Calculated properties

CaHgOS in P63mc, (0001)-plane biaxial strain: +0.8% by SevenNet-0 (machine-learned potential) → mean atomic volume 20.7 Å³/atom